{"formula": "Na2AuCoO4", "sg": "#38", "xc": "DFT (PBEsol)", "remark": "not the ground state; without LO-TO splitting", "highest Γ-point phonon frequency [cm⁻¹]": 637}
{"formula": "TiSe", "sg": "#67", "xc": "r²SCAN+D3(BJ)", "calculated VBM–CBM gap [eV]": 0.00}
{"formula": "YPdAl5", "sg": "#123", "case": "neutral palladium vacancy, 28-atom supercell, referenced to the pure elements", "xc": "HSE06 hybrid DFT", "remark": "doubtful: it includes the strain energy of another functional's geometry", "E_form [eV]": 3.56}
{"formula": "Au5Ag6Zn", "sg": "#71", "xc": "HSE06 hybrid DFT", "calculated VBM–CBM gap [eV]": 0.00}
{"formula": "Zr4MoIn3", "sg": "P4/mmm", "xc": "r²SCAN+D3(BJ)", "D(E) averaged from about 0.4 eV below to about 0.4 eV above E_F [states/eV per atom]": 0.601}
{"formula": "FeRh4Si2", "sg": "#166", "case": "(10-11) surface plane, thickness t = 6.9 Å", "xc": "r2SCAN meta-GGA", "work function Φ [eV]": 4.41}
{"formula": "InGa4P5", "sg": "#119", "xc": "mBEEF", "remark": "doubtful: it includes the strain energy of another functional's geometry", "formation enthalpy [eV/atom]": -0.42}
{"formula": "Ca5Pd4Ag", "sg": "#123", "case": "(101) surface plane, thickness t = 6.9 Å", "xc": "HISS", "calculated VBM–CBM gap [eV]": 0.00}
{"formula": "CrRuFeGe", "sg": "#160", "xc": "optPBE-vdW", "calculated HOMO-LUMO energy gap ΔE_HL [eV]": 0.168}
{"formula": "Cs2PbPdCl6", "sg": "#225", "case": "neutral lead on the palladium site, supercell of 40 atoms", "xc": "r2SCAN meta-GGA", "D(E) averaged from about 0.4 eV below to about 0.4 eV above E_F [states/eV per atom]": 0.280}
{"formula": "CoPtCu4", "sg": "#164", "case": "(10-10) surface plane, thickness t = 4.5 Å", "xc": "DFT (PBEsol)", "γ_surf [J m⁻²]": 1.99}
{"formula": "BaCu2Al", "sg": "#166", "case": "(11-20) surface plane, thickness t = 12.8 Å", "xc": "BEEF-vdW", "remark": "doubtful: it includes the strain energy of another functional's geometry", "γ_surf [J m⁻²]": 0.87}